Calculated properties

1. SrScCuTe$_{3}$ (P2$_{1}$/m, No. 11): r²SCAN hole conductivity effective mass (directional harmonic mean) 0.469 m_e
2. Na₂AlScSe₄ (P2/m): r²SCAN hole conductivity effective mass (directional harmonic mean) 0.408 m_e
3. ZrTiSe$_{2}$Te$_{2}$ (Pm, No. 6), free-standing 2D crystal, 1-layer: r²SCAN (remark: doubtful: it includes the strain energy of another functional's geometry) ΔE$_{f}$ -1.1 eV atom⁻¹
4. BaAg$_{2}$SiSTe$_{3}$ (P1, No. 1), neutral antisite sulfur on the tellurium sublattice ($\mathrm{S_{Te}}$) (site 2 of 3), 32-atom supercell, referenced to the pure elements: GGA-PBEsol defect formation enthalpy ΔH$_{f}$ -0.6 eV
5. VPdTe$_{4}$ (Cm, No. 8), free-standing 2D crystal, 1-layer: rVV10 energy of cleavage 0.5 J m-2
6. Sn2PtS3Se3 (P3m1), Ga substituting for Sn (site 1 of 2), 25% Ga: r2SCAN+rVV10 (remark: doubtful) net spin magnetic moment per cell 0.163 μB, maximum site-projected spin moment 0.093 μB
7. W$_{2}$SnS$_{5}$Te (Cm, No. 8), free-standing 2D crystal, 1-layer: HISS theoretical lowest direct bandgap 1.124 eV
8. Mn$_{2}$Co$_{3}$Al (Cmmm, No. 65): r²SCAN atomic volume 11 Å³ per atom
9. YVO$_{4}$ (I4$_{1}$/amd, No. 141), platinum on the vanadium site ($\mathrm{Pt_{V}}$), with 16.7% platinum: r²SCAN net spin magnetic moment per cell 1.001 μB, maximum site-projected spin moment 0.452 μB
10. merenskyite (PdTe$_{2}$), chromium on the palladium site ($\mathrm{Cr_{Pd}}$), sublattice concentration 1/9: HISS density of states within about 0.4 eV of the Fermi energy 0.312 states/eV per atom, spin polarization near the Fermi level 5.24 %, net spin magnetic moment per cell 3.121 μB, maximum site-projected spin moment 3.486 μB
11. TaW (P4/nmm, No. 129), niobium on the tantalum site ($\mathrm{Nb_{Ta}}$), sublattice concentration 1/16: r2SCAN+SOC density of states within about 0.4 eV of the Fermi energy 0.720 states/eV per atom
12. (001)-oriented ordered Hf$_{0.5}$Ti$_{0.5}$N surface (I4$_{1}$/amd, No. 141), film thickness 4.4 Å: r2SCAN+rVV10 (remark: doubtful: it includes the strain energy of another functional's geometry) surface energy σ 1.9 J m-2
13. Na₂LaRuO₆ (I4/mmm): r²SCAN density of states within about 0.4 eV of the Fermi energy 0.440 states/eV per atom
14. La$_{6}$Bi$_{2}$AsTe$_{3}$ (P-1, No. 2), neutral vacancy on the tellurium sublattice ($\mathrm{V_{Te}}$) (site 2 of 2), periodic cell with 36 atoms: GGA-PBEsol density of states within about 0.4 eV of the Fermi energy 0.528 states/eV per atom
15. (110)-oriented LaYAuZn surface (P4mm, No. 99), film thickness 10.2 Å: r2SCAN+SOC density of states within about 0.2 eV of the Fermi energy 0.759 states/eV per atom
16. (101)-oriented TaRh surface (P4/mmm, No. 123), film thickness 13.7 Å: MVS E$_{vac}$ − E$_{F}$ 4.4 eV
17. WTiMo2S8 (Pmm2), Re substituting for Mo (site 2 of 2), 1 in 4: MS0 (remark: doubtful: it includes the strain energy of another functional's geometry) ΔE$_{sub}$ 0.4 eV
18. (100)-oriented SnTe$_{3}$ surface (P4/nmm, No. 129), film thickness 8.8 Å: HSE (remark: doubtful: the cells may differ in a second way, such as a distortion that only some of them made, so their differences needn't come from the stated change) E$_{vac}$ − E$_{F}$ 4.6 eV
19. BaPdMnGa (Cm, No. 8): HSE12s magnetization M 1.1 μB per atom
20. Cu2CdGeS4 (I-42m), Si substituting for Ge, 1 in 4: GGA-PBEsol ΔE$_{sub}$ -0.8 eV
21. Ga3Al5P7As (R3m): HSE theoretical maximum bandgap in the neighbourhood of the Fermi energy 2.141 eV, theoretical gap between the highest occupied and lowest unoccupied levels 2.141 eV
22. HfMnIrRh (F-43m), (110) surface, 6.6 Å film: HISS theoretical E$_{g}$ 0.0 eV
23. Fe2CoNi3 (Cmmm), (100) surface, 6.9 Å film: r2SCAN+rVV10 E$_{vac}$ − E$_{F}$ 4.7 eV
24. LaPt$_{2}$Zn$_{2}$ (I4/mmm, No. 139): r²SCAN theoretical E$_{g}$ 0.0 eV